Within r²SCAN on HSE06 geometries, a Pt atom occupying a Ga lattice site in gallium arsenide (charge -2, spin 1/2, about Cs symmetry, nucleus: As with 4 Ga at 2.45 to 2.48 Å, 6.26 Å from the atom with the most spin, mean of 2 alike) (remark: the isotropic part lacks core polarization; in a test radical the isotropic part was over 25% off the all-electron value) is found to have an isotropic ⁷⁵As hyperfine coupling a of 53.8 MHz and an axial ⁷⁵As hyperfine coupling b (A∥ = a + 2b) of 8.89 MHz.